Calculations on AlGaIn4N6 in P3m1, no. 156 ([11-20] axis strained uniaxially by +1%) with GGA-PBE yield a harmonic average of the effective mass of holes over crystal directions of 0.172 m₀.
With BLYP, we obtain for BiLiO3 in R-3c, no. 167 (remark: doubtful) a harmonic average of the effective mass of holes over crystal directions of 3.063 m₀.
Calculations on ZnN4H8Br2 in C2/m, no. 12 (-1% (001) biaxial strain) with LDA (remark: doubtful) yield a harmonic average of the effective mass of holes over crystal directions of 1.841 m₀.
Calculations on melilite-type ZnBa2Ge2O7 with GGA-PBEsol yield a harmonic average of the effective mass of holes over crystal directions of 3.038 m₀.
Calculations on AlGa3As3Sb in Cm, no. 8 with LDA (remark: doubtful: the gap is so narrow that the bands may be inverted) yield a harmonic average of the effective mass of holes over crystal directions of 0.056 m₀.
With rev-vdW-DF2, we obtain for ordered In0.25Ga0.75Se in P3m1, no. 156 a harmonic average of the effective mass of holes over crystal directions of 0.140 m₀.
Calculations on Al2B2N3P in Pmm2 with LDA yield a harmonic average of the effective mass of holes over crystal directions of 0.693 m₀.
Calculations on a 2D sheet of PbO with r²SCAN yield a harmonic average of the effective mass of holes over crystal directions of 1.798 m₀.
With LDA, we obtain for GeC3O8 in C2 (+1.5% biaxial strain in the (001) plane) a harmonic average of the effective mass of holes over crystal directions of 1.996 m₀.
With PBE+D3, we obtain for HgP2 in P2_1/c, no. 14 (remark: doubtful: the gap is so narrow that the bands may be inverted) a harmonic average of the effective mass of holes over crystal directions of 0.195 m₀.
With SCAN, we obtain for Ga2InN3 in P3m1, no. 156 ([1-100] axis strained uniaxially by +2.4%) a harmonic average of the effective mass of holes over crystal directions of 0.265 m₀.
Calculations on InS in P-6m2, no. 187 with PBE+D3(BJ) yield a harmonic average of the effective mass of holes over crystal directions of 0.249 m₀, a GH of 16.55 GPa, a Hill-averaged Young's modulus of 41.82 GPa, a C11 of 74.20 GPa and a C12 of 26.46 GPa.
With GGA-PBEsol, we obtain for Al2YLaO6 in P4/mmm, no. 123 (+2.25% [110]/[001] shear strain) a harmonic average of the effective mass of holes over crystal directions of 0.838 m₀.
Calculations on LiRbSO in P3m1, no. 156 with GGA-PBE yield a harmonic average of the effective mass of holes over crystal directions of 2.666 m₀.
Calculations on a 2D sheet of ScCl3 with LDA (remark: doubtful) yield a harmonic average of the effective mass of holes over crystal directions of 0.741 m₀.
Calculations on Ga2AlAs3 in P-4m2 (+4.5% biaxial strain in the (110) plane) with GGA-PBEsol (remark: doubtful: the gap is so narrow that the bands may be inverted) yield a harmonic average of the effective mass of holes over crystal directions of 0.044 m₀.
Calculations on Al2O3 in R-3, no. 148 (-4.5% (0001) biaxial strain) with mBJ (remark: doubtful) yield a harmonic average of the effective mass of holes over crystal directions of 1.574 m₀.
Calculations on B1 LiCl with PBE+D4 (remark: doubtful) yield a harmonic average of the effective mass of holes over crystal directions of 1.159 m₀.
Calculations on SnRbCsF6 in P3m1, no. 156 (+2% (10-10) biaxial strain) with LDA yield a harmonic average of the effective mass of holes over crystal directions of 1.998 m₀, a strain-induced change in total energy of 2.489 meV/atom and a mean in-plane stress (negative in compression) of 1.195 GPa.
With PBEsol+D3(BJ), we obtain for ZnCd5S5Se in P31m, no. 157 a harmonic average of the effective mass of holes over crystal directions of 0.305 m₀.
With optB88-vdW, we obtain for SnHfO3 in R-3 (-1.5% biaxial strain in the (0001) plane) a harmonic average of the effective mass of holes over crystal directions of 0.585 m₀, a strain-induced change in total energy of 5.035 meV/atom and a mean in-plane stress (negative in compression) of -3.092 GPa.
With GGA-PBEsol, we obtain for matlockite (PbFCl) in P4/nmm, no. 129 (at 1 GPa) (remark: doubtful) a harmonic average of the effective mass of holes over crystal directions of 0.918 m₀.
With GGA-PBEsol, we obtain for ordered W0.5Mo0.5O2 in P-6m2, no. 187 a harmonic average of the effective mass of holes over crystal directions of 0.486 m₀.
With r²SCAN, we obtain for TiO2 in P3_221, no. 154 (-2.4% (11-20) biaxial strain) (remark: doubtful) a harmonic average of the effective mass of holes over crystal directions of 1.833 m₀. Experimentally, unstrained TiO2 (anatase, I41/amd) has a hole mass of 0.8 m_e (298 K).